DFT results

We ran CCSD(T) with measured sublimation enthalpies on the reaction Ru(EtCp)2(g) + 28 N2O(g) → Ru(s) + 14 CO2(g) + 9 H2(g) + 28 N2(g) and found that its reaction enthalpy at 298 K is -82.85 eV.

When CH2N(a) → CH2(a) + N(a) on the Co(0001) facet is calculated with harmonic transition-state theory on rev-vdW-DF2 (remark: this method missed its lab check on barriers), the log10 k_fwd (s⁻¹) at 200 °C is -0.4, the log10 k_fwd (s⁻¹) at 300 °C is 2.0, the log10 k_fwd (s⁻¹) at 400 °C is 3.6 and the log10 of the reverse rate coefficient in s⁻¹ per surface site at 300 °C, for unit coverages of the reacting species is 2.2.

When oxygen vacancy in amorphous indium–gallium–zinc oxide (In:Ga:Zn atomic ratio 3:1:1) (168-atom sample no. 5) is calculated with r²SCAN + transition-state theory (remark: a learned potential made the glass; not checked against measurements; corrected for the glass's own relaxation), the log₁₀ D_q (cm² s⁻¹), q = +2, at 100 °C is -15.3, the log₁₀ D_q (cm² s⁻¹), q = +2, at 200 °C is -12.7, the log₁₀ D_q (cm² s⁻¹), q = +2, at 300 °C is -10.9 and the log₁₀ D_q (cm² s⁻¹), q = +2, at 400 °C is -9.7.

When an In atom (bonded to 5 O; 3.71 Å from the defect) at an O vacancy (charge +2; the missing O was bonded to 1 In and 2 Ga; nearest metals Ga at 1.7 Å, Ga at 1.8 Å, In at 2.1 Å, Ga at 3.0 Å and Ga at 3.2 Å) in amorphous indium-gallium oxide (1:1 In:Ga) is calculated with r²SCAN (remark: not checked against measurements; a learned potential made the glass; without the cell's charged background, about 0.2 eV higher per unit of positive charge; with the core hole its sign may differ), the initial-state indium 1s core-electron binding energy minus its mean value in the film without defects is -0.10 eV and the defect-induced initial-state shift in the In 1s binding energy of the same atom is -0.15 eV.

We ran r²SCAN-D4//PBE0-D3(BJ) on the gas-phase reaction Hf(NHiPr)(NMe2)3 → Hf(NH2)(NMe2)3 + propene (remark: not checked against measurements) and found that its ΔH_rxn at 298 K is 70.5 kJ mol⁻¹.

We ran r²SCAN with HSE06 band edges on Be_{C} in 4H-silicon carbide (on the 2a site with 4 Si neighbours at a mean 1.89 Å) and found that its ZPL energy for hole capture by the -1 charge state is 1.81 eV, its relaxation energy for hole capture in charge state -1 is 0.37 eV, its mean phonon energy E_ph for capture of a hole by the -1 charge state is 79 meV, its HR factor S, lower limit (h⁺ capture, charge state -1) is 4.7, its ΔE_b (classical, nonradiative hole capture, q = -1) is 1.38 eV and its free-to-bound emission linewidth at room temperature (hole capture in charge state -1) is 0.42 eV.

We ran RPBE//rev-vdW-DF2 on the reaction CHOH* → CH* + OH* on Co/Si-terminated CoSi2(110) (remark: not checked against measurements) and found that its reaction energy relative to isolated adsorbed species, without coadsorbate interactions is -1.18 eV.

When Cr_{Ge} in hexagonal germanium dioxide is calculated with r²SCAN with HSE06 band edges (remark: less sure for a partly filled d or f shell; the host's gap may be too narrow; this method missed its lab check), the trap level E_t − E_v (2+/+) is 1.40 eV, the trap depth E_c − E_t (2+/+) is 4.09 eV, the trap level E_t − E_v (+/0) is 2.59 eV, the trap depth E_c − E_t (+/0) is 2.90 eV, the trap level E_t − E_v (0/-) is 4.96 eV and the trap depth E_c − E_t (0/-) is 0.52 eV.

When bis(ethylcyclopentadienyl)ruthenium adsorbed on a full inhibitor layer of trimethoxy(propyl)silane (bound by Si(nPr)(OMe)3 + H* → SiC5H13O2* + CH4O; 2.0 per nm²) on amorphous WO3 with 4.1 OH per nm² (a model of tungsten's native oxide) (1.46 nm² cell) is calculated with optB88-vdW//r²SCAN+rVV10 (remark: not checked against measurements; one patch of a glass that a learned potential made), the adsorption energy of the intact molecule, negative when bound is -1.09 eV.

When a Cl atom (bonded to Mo) of intact adsorbed MoO2Cl2 on fluorinated (001) surface of monoclinic HfO2 with a bridging F coverage of 7.6 nm⁻² (coverage 0.95 per nm²) is calculated with PBEsol ΔSCF on r²SCAN+rVV10 geometries (remark: its lab check passed, but had no case like this; one of several forms of this termination; the surface is metastable, as it has a lower form; partly dissociated, with a bond stretched by over 18%), the binding energy E_b of the chlorine 2p3/2 level with respect to the vacuum level of the surface without adsorbates (calibrated to one measured line) is 204.95 eV.

We ran PBE0-D3(BJ)//ωB97X-D3(BJ) on the gas-phase dissociative electron attachment e⁻ + GaHMeCl → GaHMe⁻ + Cl (remark: not checked against measurements) and found that its thermochemical reaction threshold ΔE(0 K) is 3.64 eV.

When interstitial O in RhSi (Pnma) (under 1 bar each of H2O and H2, if no compound forms) is calculated with RPBE on rescaled r²SCAN geometries (remark: not checked against measurements), the log₁₀ solubility of O (O/host atomic ratio) at 100 °C is -40.8, the log₁₀ solubility of O (O/host atomic ratio) at 400 °C is -23.7 and the log₁₀ solubility of O (O/host atomic ratio) at 800 °C is -15.6.

We ran r²SCAN+rVV10 on Be-doped monoclinic ZrO2 (P21/c) with Be on 3.12% of cation sites and charge-compensating vacancies on 1.56% of O sites (clamped to the polar phase's (111) plane at +2% biaxial strain, in its own lowest orientation, one quasi-random Zr31BeO63 cell) and found that its density is 5.881 g/cm³ and its effective polar-mode frequency is 337 cm^-1.

When the dissociation of adsorbed HF into adsorbed F and H on Al/Ni-terminated NiAl(110) is calculated with harmonic transition-state theory on rev-vdW-DF2 (remark: this method missed its lab check on barriers), the log10 k_fwd (s⁻¹) at 200 °C is 11.9, the log10 k_fwd (s⁻¹) at 300 °C is 11.9, the log10 k_fwd (s⁻¹) at 400 °C is 11.8, the log10 of the reverse rate coefficient in s⁻¹ per surface site at 300 °C, for unit coverages of the reacting species is 2.9 and the log₁₀ of the surface reaction probability per collision from the gas phase at 300 °C is -0.4.

We ran r²SCAN on Ni migration by the interstitial mechanism in TiB2 (P6/mmm) and found that its Bader charge on Ni at the saddle point is -0.48 e, its Ni magnetic moment at the saddle point is 0.0 μB, its V_rel (saddle point) is 16.0 Å³, its shortest Ni–Ti separation in the transition-state geometry is 1.95 Å and its shortest Ni–B separation in the transition-state geometry is 1.95 Å.

When an ordered monolayer of the sulfonic acid C18H38O3S (R-SO3H → RSO3* + H*, R = octadecyl, H* on a surface anion) on pristine anatase TiO2(101) (2.58 molecules per nm², 1 per cell) is calculated with rev-vdW-DF2, the total number of gauche linkages in the tails is 0 per cell, the mean number of adsorbate–substrate bonds is 2 per molecule and the mean molecule–substrate oxygen–titanium bond distance is 2.09 Å.